Computed values

Within r2SCAN+rVV10, the (110) face of tetragonal ZnInGaSe<sub>4</sub> (zinc indium gallium selenide) (I-4) (terminated by half a plane of InSe<sub>2</sub> over Se, from the bulk band edges) is found to have a conduction band minimum below the vacuum level of 4.35 eV.